First-principles data

(110)-oriented Al₃Ni₄Si surface (space group Im-3m, cubic), slab: large | r²SCAN | r2SCAN-calculated chlorine adsorption energy ΔE_Cl -1.029 eV
BMgRu (space group Fddd, orthorhombic) | r²SCAN (remark: −2.85 eV on another face) | r2SCAN-calculated chlorine adsorption energy ΔE_Cl -1.99 eV
(103)-oriented ThCr2Si2-type Co₂ScSi₂ surface, slab: large | r²SCAN | r2SCAN-calculated chlorine adsorption energy ΔE_Cl -1.81 eV | r²SCAN adsorption energy of OH -1.65 eV | ΔE(Cl*) − ΔE(OH*) computed with r2SCAN -0.161 eV
(100)-oriented Co₂₃Zr₆ surface (space group Fm-3m, cubic) | r²SCAN | r2SCAN-calculated chlorine adsorption energy ΔE_Cl -2.837 eV
(001)-oriented AsTeTi surface (space group Immm, orthorhombic), slab: large | r²SCAN | r2SCAN-calculated chlorine adsorption energy ΔE_Cl -1.694 eV
(0001)-oriented B₆Co₁₂Gd surface (space group R-3m, rhombohedral), slab: large | r²SCAN | r2SCAN-calculated chlorine adsorption energy ΔE_Cl -2.039 eV
(120)-oriented Si₂TiZr surface (space group Pmn2₁, orthorhombic), slab: large | r²SCAN | r2SCAN-calculated chlorine adsorption energy ΔE_Cl -1.627 eV
(101)-oriented Ga₄LuTi₂ surface (space group I4/mmm, tetragonal) | r²SCAN | r2SCAN-calculated chlorine adsorption energy ΔE_Cl -1.56 eV
Ti2GaN (space group P63/mmc), (10-10) surface | r²SCAN | r2SCAN-calculated chlorine adsorption energy ΔE_Cl -2.169 eV
(111)-oriented AgCu₄Zr surface (space group F-43m, cubic), slab: large | r²SCAN | r2SCAN-calculated chlorine adsorption energy ΔE_Cl -1.95 eV | r²SCAN adsorption energy of OH -1.31 eV | ΔE(Cl*) − ΔE(OH*) computed with r2SCAN -0.632 eV
SiW₂ (space group I4/mcm, tetragonal), slab: large | r²SCAN (remark: −2.59 eV on another face) | r2SCAN-calculated chlorine adsorption energy ΔE_Cl -2.18 eV
AsCuSiZr (space group P4/nmm, tetragonal) | r²SCAN (remark: −2.51 eV on another face) | r2SCAN-calculated chlorine adsorption energy ΔE_Cl -1.96 eV
NTi₂Zn (space group Cmcm, orthorhombic) | r²SCAN (remark: −2.52 eV on another face) | r2SCAN-calculated chlorine adsorption energy ΔE_Cl -1.869 eV